Computed values

1. bare TiN(100) versus amorphous SiO₂ with 4.1 OH per nm², initial uptake of bis(ethylbenzene)molybdenum after the inhibitor aniline (100 Pa; a layer with a one-molecule gap in each cell wherever it stays), precursor at 10 Pa: transition-state theory on r2SCAN+rVV10 (no better than guessing on published processes) (remark: this method missed its lab check on sticking probabilities; first steps on ideal surfaces, not a film's selectivity; one patch of a glass that a learned potential made; the limits are for a further step that takes 1 s or no time; the slab has a lower form; this approach missed its lab check on selectivity; uptake on SiO2 is rough; uptake on TiN(100) is rough) lower limit of log10 of the uptake rate on TiN(100) over that on SiO2 (150 °C) -10.0, lower limit of log10 of the uptake rate on TiN(100) over that on SiO2 (250 °C) -8.1, lower limit of log10 of the uptake rate on TiN(100) over that on SiO2 (350 °C) -6.5, upper limit of log10 of the uptake rate on TiN(100) over that on SiO2 (150 °C) -8.5, upper limit of log10 of the uptake rate on TiN(100) over that on SiO2 (250 °C) -4.2, upper limit of log10 of the uptake rate on TiN(100) over that on SiO2 (350 °C) -1.1